Computed values

According to optB88-vdW, SnZrY (P4/nmm) has a volume of 26.4 Å³ per atom.